Computed values

Calculations on the band of the symmetric Si-Cl stretch of Cl bonded to Si (mixed with the skeletal bend at Si bonded to C, two Cl and O; one mode per cell) at the reacting site before the step O-H* + O-Si(nPr)Cl2* → (O)2Si(nPr)Cl* + HCl (earlier: Si(nPr)Cl3 binds at O-H and loses Cl as HCl) on amorphous SiO2 with 4.1 OH per nm² (1.5 nm² cell) with GGA-PBEsol (remark: not checked against measurements; one small patch, and a learned potential made the glass; less sure, as it couples to atoms that were held) yield an absolute IR intensity A per cell (E-field perpendicular to the surface) of 30 km/mol.